DFT results

- clean Cu(111), reaction Ru(EtCp)2 → C14H17Ru* + H* (by C-H scission; Ru(EtCp)2 = bis(ethylcyclopentadienyl)ruthenium) at a full inhibitor layer of isopropanol (bound by iPrOH → C3H7O* + ½ H2; 3.4 per nm²), 1.48 nm² surface unit cell, gas-phase pressure of 10 Pa: transition-state theory on optB88-vdW//r2SCAN+rVV10 (remark: not checked against measurements; the inhibitors move aside, over an unknown barrier; with estimated vibrations) Arrhenius activation energy of the reaction from the adsorbed state (250 °C) 1.93 eV, log10 of the rate constant of the reaction from the adsorbed state in s⁻¹ (250 °C) -4.7, log10 of the reverse rate constant in s⁻¹ (250 °C) 7.2, log10 of the reaction probability per collision (250 °C) -16.4
- bare C54-TiSi2(001), reaction Ru(EtCp)(dmpd) → Ru(EtCp)* + dmpd* (Ru(EtCp)(dmpd) = (2,4-dimethylpentadienyl)(ethylcyclopentadienyl)ruthenium), 1.57 nm² cell, gas at 10 Pa: transition-state theory on optB88-vdW//r2SCAN+rVV10 (remark: r2SCAN+rVV10 missed its lab check on sticking probabilities; a higher saddle may lie on the way; its electronic state is in doubt; the adsorbed molecule has a nearly broken bond; the saddle may be that of another motion; the slab has a lower form) Arrhenius activation energy of the reaction from the adsorbed state (250 °C) 0.53 eV, log10 of the rate constant of the reaction from the adsorbed state in s⁻¹ (250 °C) 9.5